With HSEsol, we obtain for a sheet of Hf₃Pt₂Se₁₀ (space group No. 12) (1-layer-thick film) an ionization potential (IP) of 5.8 eV.

With r²SCAN, we obtain for In incorporated on the Ti sublattice in baddeleyite titanium(IV) oxide (1 in every 8 substituted) a total spin magnetic moment of the cell of 0.975 μB and a largest local spin magnetic moment μ_spin of 0.152 μB.

With rigid-ion Morse (force field), we obtain for LiNbO3-type zinc metagermanate a C44 of 112.0 GPa, an isotropic Poisson ratio (VRH) of 0.278, a longitudinal sound velocity v_l (polycrystalline) of 7.825 km s⁻¹, a polycrystalline shear wave velocity of 4.340 km s⁻¹ and a θ_D from elastic constants of 680.9 K.

With r2SCAN+D3(BJ)-ATM, we obtain for Al incorporated on the Nb sublattice in scheelite lanthanum orthoniobate (1 in every 8 substituted) a total spin magnetic moment of the cell of 2 μB and a largest local spin magnetic moment μ_spin of 0.372 μB.

With r²SCAN, we obtain for the (11-20) surface of ZnAlPS (space group R3m) (5.7 Å film) a surface energy γ of 0.8 J m-2.

Calculations on a neutral Al-site vacancy in BaAgAlH₆ (space group No. 216) (simulation box of 36 atoms) with GGA-PBEsol yield an electronic DOS in a window of about ±0.4 eV centered on the Fermi energy of 0.144 states/eV per atom.

Calculations on the PdNi₄Cu₄ (001) surface (space group No. 139) (film thickness 3.5 Å) with HSEsol (remark: doubtful: the run may have ended in a false, metastable or unconverged electronic or spin state) yield a vacuum work function of 4.7 eV.

Calculations on a neutral Ti-on-Pt antisite defect in Ti₂PtSi₂ (space group No. 127) (simulation box of 30 atoms) with r2SCAN+SOC yield an electronic DOS in a window of about ±0.4 eV centered on the Fermi energy of 0.585 states/eV per atom.

With GGA-PBEsol, we obtain for Nb3C2 (space group R-3c) (remark: without LO-TO splitting) a highest phonon wavenumber at q = 0 (without LO–TO splitting) of 672 cm-1.

Calculations on the (100) surface of BaIr2In5 (space group Immm) (8.7 Å film) with r²SCAN yield a vacuum work function of 4.0 eV.

Calculations on BeAg₂SnS₄ (space group No. 82) with GGA-PBEsol yield a bulk modulus of 71 GPa.

Calculations on the trimagnesium dibismuthide (0001) surface (space group No. 167) (film thickness 11.5 Å) with GGA-PBEsol yield an ionization potential (IP) of 5.1 eV.

Calculations on Br incorporated on the O sublattice (site 3 of 4) in La₃AlO₆ (space group No. 36) (1 in every 24 substituted) with DFT-LDA yield a calculated largest E_g near the Fermi energy of 3.041 eV and a calculated energy separation between the highest filled and lowest empty states of 0.457 eV.

With r²SCAN, we obtain for a (11-20) film of InAl₂NAs₂ (around 8 Å in thickness, indices relative to the ordered structure's axes, outermost As exchanged for Sb) an electron affinity (EA) of 4.1 eV.

With HISS, we obtain for the (100) surface of Rb2TiCl4Br2 (space group I4/mmm) (10.7 Å film) an electron affinity (EA) of 4.3 eV.

Calculations on a neutral Sc-site vacancy (site 2 of 3) in scandium sesquiselenide (space group No. 163) (Se-rich limit, 40-atom supercell) with GGA-PBEsol yield a formation enthalpy of 2.1 eV.